Computed values

ZrIrCu (space group Cmcm), (100) surface, 4.2 Å film
functional: DFT-LDA
mean density of states in a window of roughly ±0.2 eV centred on EF: 0.758 states/eV per atom

HfMn4In (space group F-43m), Zr_Hf center, 1 in 4
functional: r2SCAN meta-GGA
unit cell dimension a: 7.429 angstrom
average distance from the dopant site to its 16 nearest neighbors: 3.123 angstrom
volumetric strain based on volume per atom: 0.543 %

YRuGa5 (space group P4/mmm), neutral He_i center, 28-atom cell, from the pure elements
functional: r2SCAN meta-GGA
E_form: 1.1 eV

HfZrSnS6, sheet
functional: HSE06 hybrid DFT
theoretical maximum gap around the Fermi energy: 1.650 eV
theoretical ε(lowest unoccupied) − ε(highest occupied): 1.650 eV